1. CuAu-I Ga$_{0.5}$Al$_{0.5}$As, interstitial Ni (Ni$_{i}$), ordered phase of the alloy: DFT (r2SCAN) r$_{min}$(Ni–As), charge state q = +1 2.32 angstrom